Crystal  Space group  System  Method  Remark  Result
Cd2SnMg2Se5  I4mm  -  HSE06 hybrid DFT  -  electronic density of states near the Fermi level (within about 0.2 eV) 0.059 states/eV per atom
tantalum disulfide  #166  under 4 GPa  MGGAC  -  electronic density of states near the Fermi level (within about 0.2 eV) 0.460 states/eV per atom; mean magnitude of the group velocity on the Fermi surface 5.705 10⁵ m/s
MgNbRh2  #225  in the MgNbFe2 lattice  TPSS  -  electronic density of states near the Fermi level (within about 0.2 eV) 0.809 states/eV per atom; mean magnitude of the group velocity on the Fermi surface 2.776 10⁵ m/s
Cu5Ru  #65  under 5 GPa  r2SCAN meta-GGA  -  electronic density of states near the Fermi level (within about 0.2 eV) 0.759 states/eV per atom; Hill-averaged shear modulus G_H 57.93 GPa; Young's modulus (Voigt–Reuss–Hill average) 159.1 GPa; polycrystalline Poisson's ratio ν (Hill average) 0.373; polycrystalline longitudinal sound velocity 5.352 km/s; S-wave velocity of the polycrystalline material 2.409 km/s
MgO6TaTi2  #146  (0001) biaxial strain, ε = -0.8%  r2SCAN meta-GGA  doubtful: the average over energy may be far from the value at the Fermi level itself, and can even change the other way  electronic density of states near the Fermi level (within about 0.2 eV) 0.427 states/eV per atom
Co7Cu  #225  -  BEEF-vdW  -  electronic density of states near the Fermi level (within about 0.2 eV) 1.208 states/eV per atom; spin polarisation in the vicinity of the Fermi level -78.52 %; Hill-averaged shear modulus G_H 81.52 GPa; Young's modulus (Voigt–Reuss–Hill average) 213.0 GPa; C11 242.0 GPa; C12 154.1 GPa
FeMoTi6  #139  uniaxially strained by +2.25% along [001]  DFT (PBEsol)  -  electronic density of states near the Fermi level (within about 0.2 eV) 1.377 states/eV per atom; E(ε) − E(0) 2.782 meV atom⁻¹; stress along the uniaxial loading direction (positive for tension) 2.938 GPa
FeTa3  #223  -  LDA (VWN)  -  electronic density of states near the Fermi level (within about 0.2 eV) 0.750 states/eV per atom